Calculated properties

At the PBE level, TiSi2TaC4 (space group P3m1) (+3% uniaxial strain along [0001]) shows a cell volume per atom of 12.4 Å³ per atom. According to rSCAN, hexagonal MoS₄Ti (space group P6̄m2, #187) (remark: doubtful) has a near-Fermi-level density of states (DOS, window half-width ≈ 0.2 eV) of 0.139 states/eV per atom. At the r²SCAN level, hexagonal AgLaZn (space group P6̄m2, #187) (on the lattice of LaAgCu) shows a near-Fermi-level density of states (DOS, window half-width ≈ 0.2 eV) of 0.818 states/eV per atom and a mean carrier speed at the Fermi energy of 4.144 10⁵ m/s. According to MACE-MPA-0+D3(BJ) (machine-learned potential), InGaPAs (space group Pmm2) (-1.5% biaxial strain in the (001) plane) has a cell volume per atom of 24.1 Å³ per atom. At the PET-OMat-S (machine-learned potential) level, AlB2-type yttrium diboride (space group P6/mmm, #191) (+0.8% biaxial strain in the (0001) plane) (remark: without LO-TO splitting) shows a highest-frequency Γ mode without LO–TO splitting of 591 cm⁻¹. According to r²SCAN, orthorhombic BaF₅Mn (space group P2₁2₁2₁, #19) has a largest on-site spin moment of 3.750 μB. According to r²SCAN, orthorhombic Ba₃O₉Ti₂Zr (space group Pmm2, #25) has a unit-cell edge length a of 4.077 Å, a b of 12.10 Å, a c-axis lattice parameter of 4.159 Å, a density of 6.012 g/cm^3 and an average nearest-neighbor distance of 2.124 Å. At the HSE06 level, TiSi2O6 (space group C222) shows a calculated smallest direct gap of 5.941 eV. According to PBE+D3(BJ), monoclinic MoTe₄W (space group Pm, #6) has an enthalpy of formation of -0.16 eV atom⁻¹. At the PBE+SOC level, a 2D form of CdCl₆Ge shows an electron affinity χ of 4.75 eV. At the PBE0 level, cubic Ba₂O₆SnTi (space group Fm3̄m, #225) (-1% biaxial strain in the (001) plane) shows a calculated E_gap of 5.08 eV. According to PBEsol, Ta2Nb2V3N7 (space group C2/m) (-1.2% biaxial strain in the (001) plane) has a near-Fermi-level density of states (DOS, window half-width ≈ 0.4 eV) of 0.538 states/eV per atom, a strain energy of 3.647 meV atom⁻¹ and a mean biaxial stress (tension positive) of -5.085 GPa.